Simulation summary

ordered In0.5Al0.5As0.5Sb0.5 in R3m, No. 160, (11-20) facet, 6.6-Å-thick slab by PBE → surface formation energy 0.52 J/m^2
Zr2CSe in R-3m, (11-20) surface, 6.9 Å film by PET-MAD-S 1.6 (machine-learned potential) → surface formation energy 2.03 J/m^2
FeTeS in P21/c, No. 14, (010) facet, 5.9-Å-thick slab by MACE-MPA-0 (machine-learned potential) → surface formation energy 0.25 J/m^2
AgAl5 intermetallic in C2/m, No. 12, (100) facet, 14.1-Å-thick slab by r2SCAN (remark: doubtful: it includes the strain energy of another functional's geometry) → surface formation energy 0.95 J/m^2
HfZr2N3 (hafnium zirconium nitride) in Immm, No. 71, (001) facet, 14.4-Å-thick slab by PBE (remark: doubtful: it includes the strain energy of another functional's geometry) → surface formation energy 2.53 J/m^2
TiO2 (titanium oxide) in P6222, No. 180, (10-11) facet, 3.9-Å-thick slab by PBE (remark: doubtful: it includes the strain energy of another functional's geometry) → surface formation energy 0.50 J/m^2; vs expt.: TiO2 (rutile, P42/mnm): mean surface energy = 2.2 J/m² (calorimetry)
Au3In intermetallic in Pmmn, No. 59, (100) facet, 7.1-Å-thick slab by r2SCAN (remark: doubtful: it includes the strain energy of another functional's geometry) → surface formation energy 0.68 J/m^2
BeCdSn2P4 (beryllium cadmium tin phosphide) in I-4, No. 82, (100) facet, 8.5-Å-thick slab by PBE → surface formation energy 0.72 J/m^2
ordered InP0.4As0.2Sb0.4 in Cm, No. 8, (010) facet, 4.4-Å-thick slab by r2SCAN → surface formation energy 0.44 J/m^2
Li3Al2 intermetallic in R-3m, No. 166, (0001) facet, 18.8-Å-thick slab by LDA (remark: doubtful: it includes the strain energy of another functional's geometry) → surface formation energy 2.08 J/m^2
α-cristobalite SiO2, (001) facet, 8.8-Å-thick slab by LDA (remark: doubtful: it includes the strain energy of another functional's geometry) → surface formation energy 2.30 J/m^2; vs expt.: SiO2 (amorphous): mean surface energy = 0.26 J/m² (296 K, total surface energy, anhydrous, heat of solution)
Nb2CN in Imm2, No. 44, (100) facet, 7.4-Å-thick slab by r2SCAN → surface formation energy 2.87 J/m^2
MgAl intermetallic in R-3m, No. 166, (10-10) facet, 4.4-Å-thick slab by PBEsol → surface formation energy 0.89 J/m^2
TiMo3CN in Imm2, No. 44, (100) facet, 6.4-Å-thick slab by PBE → surface formation energy 2.11 J/m^2
orthorhombic NiGe, (100) facet, 8.0-Å-thick slab by PBEsol → surface formation energy 2.03 J/m^2
Cd2P3I in C2/c, (001) surface, 11.1 Å film by PBEsol → surface formation energy 0.73 J/m^2
PtCoAl in I4mm, (100) surface, 5.5 Å film by PBEsol → surface formation energy 1.92 J/m^2
orthorhombic InS in Pnnm, (010) surface, 16.0 Å film by PBEsol → surface formation energy 0.78 J/m^2
AlN in Fm-3m, (001) surface, 8.1 Å film by PBE → surface formation energy 1.33 J/m^2
LaCu2Ge2 (lanthanum copper germanide) in I4/mmm, No. 139, (100) facet, 4.2-Å-thick slab by SevenNet-l3i5 (machine-learned potential) → surface formation energy 1.12 J/m^2
CdZn2Se3 (cadmium zinc selenide) in Imm2, No. 44, (010) facet, 12.5-Å-thick slab by Stillinger-Weber (force field) → surface formation energy 0.91 J/m^2
ordered Hg0.5Zn0.5Se0.5Te0.5 in R3m, No. 160, (11-20) facet, 6.5-Å-thick slab by rSCAN (remark: doubtful: it includes the strain energy of another functional's geometry) → surface formation energy 0.27 J/m^2
hcp Cd, (10-10) facet, 12.7-Å-thick slab by RPBE+D3 (remark: doubtful: it includes the strain energy of another functional's geometry) → surface formation energy 0.48 J/m^2; vs expt.: Cd (phase not stated): mean surface energy = 0.675 J/m² (563 to 573 K)
ordered Ge0.5Si0.5O2 in Cmmm, No. 65, (010) facet, 12.3-Å-thick slab by MACE-MPA-0 (machine-learned potential) → surface formation energy 0.96 J/m^2
rock salt ZrN in Fm-3m, No. 225, (001) facet, 20.4-Å-thick slab by PET-OMAD-S (machine-learned potential) → surface formation energy 1.44 J/m^2
CoPt in Pmma, (001) surface, 4.6 Å film by MEAM (force field) → surface formation energy 1.96 J/m^2
WC-type TaC in P-6m2, No. 187, (11-20) facet, 9.2-Å-thick slab by MACE-MPA-0 (machine-learned potential) → surface formation energy 2.31 J/m^2; vs expt.: TaC (phase not stated): mean surface energy = 1.29 J/m² (1373 K)
BeCo2Si (beryllium cobalt silicide) in Fm-3m, No. 225, (110) facet, 9.4-Å-thick slab by PBEsol → surface formation energy 2.65 J/m^2
NaCd intermetallic in Pmmn, No. 59, (010) facet, 5.2-Å-thick slab by PBEsol → surface formation energy 0.33 J/m^2
CoNiSi4 in R-3m, (11-20) surface, 3.8 Å film by SevenNet-0 (machine-learned potential) → surface formation energy 1.07 J/m^2
CoCu intermetallic in R-3m, No. 166, (11-20) facet, 6.2-Å-thick slab by AM05 (remark: doubtful: it includes the strain energy of another functional's geometry) → surface formation energy 2.65 J/m^2
NaBiS2 in R-3m, (11-20) surface, 12.2 Å film by PET-OMAD-S (machine-learned potential) → surface formation energy 0.48 J/m^2